DFT results

Task: estimate the HSE06@PBE result for lithium fluoride ((001) in-plane biaxial strain of +0.5%).
Answer: computed smallest direct gap 10.98 eV
Measurements on unstrained LiF (Fm-3m) find a band gap of 13.6 eV (direct).